α-GeTe, nitrogen interstitial by r²SCAN+rVV10 → Bader charge of the N atom (defect charge -1) -1.49 e, Bader charge of the N atom (defect charge -3) -1.61 e